First-principles data

Calculations on Mg2Zn3O5 in Cm (+2.4% biaxial strain parallel to (001), zero out-of-plane strain) with PBEsol (remark: doubtful) yield a hole effective mass (harmonic mean over directions) of 0.718 m_0. Calculations on W2Mo2Se3Te5 in P3m1 with rev-vdW-DF2 yield a lattice constant a of 3.447 Å, a unit cell dimension c of 27.36 Å, a calculated density of 8.460 g/cm^3, a mean nearest-neighbour (NN) spacing of 2.659 Å, a min. W–1NN distance of 2.723 Å and a maximum distance from W to its first-shell neighbors of 2.724 Å. With PBE, we obtain for TiSiSe4 in P2 an average volume per atom of 37.0 Å3/atom. With MACE-MPA-0 (machine-learned potential), we obtain for Cu2CdGeO4 in P-3m1 a lowest zone-centre optic mode frequency (negative when imaginary) of 28.05 cm⁻¹. With PBEsol, we obtain for a two-dimensional crystal of Ga2TeSe a computed lowest direct bandgap of 1.261 eV. Calculations on VN in P-6m2 (lattice parameters set to NbN values) with PW91 (remark: doubtful) yield a DOS near EF (about ±0.2 eV) of 0.203 states/eV per atom. Calculations on luzonite-type In3GaAs4 in P-43m (+1.5% biaxial strain in the (001) plane) with PBE yield an energy relative to the unstrained structure of 2.757 meV per atom and an average in-plane normal stress (+ tensile, − compressive) of 1.044 GPa. Calculations on LaBiAl2O6 in P4/nbm with r²SCAN+D3(BJ) yield a hole effective mass (harmonic mean over directions) of 1.047 m_0 and a relative energy vs. I-42m ordering of 4.161 meV per atom.